At the r2SCAN+D3(BJ)-ATM level, Cu substituting for Ta in double perovskite Sr2AlTaO6 (Fm-3m) (14.3% Cu) shows a calculated width of the largest electronic gap close to EF of 3.708 eV and a calculated E_LUMO − E_HOMO of 0.496 eV.
At the HSE06 level, a neutral Al vacancy (site 4 of 7) in Hf5Al11 (P4mm) (32-atom cell) shows an electronic density of states near the Fermi level (within about 0.4 eV) of 0.309 states/eV per atom.
At the LDA level, the (100) Al2 Au2 Zr1 surface (P4/nmm) (film 6.1 angstroms in thickness) shows an electronic density of states near the Fermi level (within about 0.2 eV) of 0.655 states/eV per atom.
According to HISS, the (001) surface of BaTiO3 (C2/c) (8.9 Å film) has an electron affinity of 1.25 eV. Measurements on BaTiO3 (phase not stated) find an electron affinity of 3.82 eV (conduction band minimum relative to vacuum).
At the r2SCAN level, a neutral barium monovacancy (next to 3 I, 1 Pd and 2 Se) in Ba4 I2 Pd1 Se1 (P2/m) (vs. pure elements, 32 atoms/cell) shows a ΔEf of 1.00 eV.
According to HISS, a neutral iodine monovacancy in a sheet of Ca2 I6 Mn1 (36 atoms/cell) (remark: doubtful) has an ionization potential (IP) of 3.29 eV.
At the r2SCAN level, the (010) B1 Br1 Mg2 N2 surface (C2/c) (film 9.9 angstroms in thickness) shows a specific surface energy of 0.87 J m-2.
According to r2SCAN, the (010) surface of In3BAs2Sb2 (Cm) (8.4 Å film) has a calculated Eg of 0.93 eV.
According to HSEsol, the (110) Sc3 Zr1 surface (P4/mmm) (film 11.3 angstroms in thickness) has an electron work function of 2.90 eV.
At the r2SCAN+D3(BJ) level, Ru4 Sc1 Sn6 (I-42m) shows an enthalpy of formation of -0.28 eV atom⁻¹.
According to PBEsol, Y5 Zn1 (P4/mmm) has an elastic constant C33 of 68.54 GPa, an elastic constant C44 of 37.20 GPa, a polycrystalline Poisson's ratio ν (Hill average) of 0.248, a longitudinal acoustic velocity (polycrystalline average) of 4.068 km/s, a shear sound speed (polycrystalline) of 2.354 km/s and a ΘD (elastic) of 256.7 K.
At the HSE06 level, As1 S2 Sc3 (C2/m) shows an electronic density of states near the Fermi level (within about 0.4 eV) of 0.359 states/eV per atom.